Nb2N [P-31m, no. 162], point defect C_i, alternative low-energy site, C kicks out a host N atom and occupies its site, coordinated by 6 Nb and 1 N, 0.14 Å from the nearest ideal N position, with host N displaced off-lattice by PBEsol on rescaled r2SCAN geometries (remark: not checked against measurements; the lowest interstitial has a host atom off its site, which may take a high barrier to reach) → relative energy (above r2SCAN's most stable site, which has C next to 6 Nb, host N displaced off the lattice sites; without zero-point energy) 0.04 eV